Computed values

When monoclinic GaSbI (#12) is calculated with r2SCAN+rVV10, the in-plane electron effective mass is 0.28 mₑ, the me* (DOS) is 0.88 mₑ, the 300 K effective density of conduction-band states NC is 2.1e+19 per cm³, the energy separation between the two lowest conduction bands is 0.70 eV, the effective hole mass is 0.26 mₑ and the effective mass of holes within the layers is 0.21 mₑ.
We ran r²SCAN on hexagonal CrIr3 (#194) and found that its average atomic basin volume of chromium from Bader analysis is 8.7 Å^3 and its average atomic basin volume of iridium from Bader analysis is 15.3 Å^3.
We ran HSE on monoclinic MgAm2(BO3)2 (#12) and found that its theoretical E_gap is 1.65 eV.
When trigonal LaPdAuSn (#164) is calculated with r²SCAN, the heat of formation is -0.82 eV/atom.
When orthorhombic SrCa2Au6 (#71) is calculated with r²SCAN, the theoretical Eg^SOC is 0.00 eV.
When K2CoAgH6 (P-3m1) is calculated with r2SCAN + spin-orbit coupling, the magnitude of the valence-band spin splitting is 0.00 meV, the spin-splitting coefficient αVB is 0.00 eV Å, the magnitude of the conduction-band spin splitting is 0.00 meV and the coefficient α of the linear-in-k spin splitting in the conduction band is 0.00 eV Å.
When tetragonal CaMg2Ag (#129) is calculated with r²SCAN, the heat of formation is -0.16 eV/atom.
We ran r2SCAN+rVV10 on C5H12GaN (P21/c) and found that its ΔE_hull is 144 meV per atom, its atomisation energy per atom is 4.05 eV/atom and its D_calc is 1.59 g/cm^3.
We ran r2SCAN+rVV10 on triclinic K2TlRuCl6 (#2) and found that its valence-band separation Ev1 − Ev2 within the VBM spin channel is 0.00 eV.
When monoclinic Li3CeBi2Se6 (#12) is calculated with r²SCAN, the atomic volume is 24.8 Å³/atom.
When Yb2Fe12P7 (P-6) is calculated with r²SCAN, the largest spin magnetic moment in an atom-centered sphere is 2.88 μ_B.
When monoclinic CaAl2TeO6 (#15) is calculated with r2SCAN shifted to the HSE06 gap, the static refractive index n(0) is 1.84, the optical permittivity ε_opt is 3.38, the real part of the complex refractive index at 589 nm is 1.88, the static electronic birefringence is 0.098, the double refraction for 589 nm light is 0.106 and the νd is 31.